Computed values

a-InGaZnO4, O atom (of a hydroxyl; neighbours Zn at 1.99 Å (which has 5 O), Ga at 2.01 Å (5 O), Zn at 2.25 Å (4 O); H at 0.989 Å; 0.99 Å from the defect) at interstitial H (charge +1; as a hydroxyl; nearest metals Ga at 2.5 Å, Zn at 2.5 Å, Zn at 2.7 Å, Ga at 2.7 Å and Ga at 2.8 Å), 1 eV line broadening, absolute energy scale set by the measured peak of ZnO by r2SCAN with half a core hole (remark: not checked against measurements; a learned potential made the glass; includes a lasting rearrangement of the glass) → oxygen K-edge photoabsorption cross section at peak 1 of 2 0.80 Mb, absolute height of the 2nd of 2 peaks in the oxygen K-edge absorption spectrum 1.72 Mb
boron-doped AlN, rocksalt phase, doping level 8.33% of cation sites, zero stress, one Al44B4N48 special quasirandom structure (SQS) by r2SCAN+rVV10 (remark: not checked against measurements) → unit-cell parameter a 4.042 Å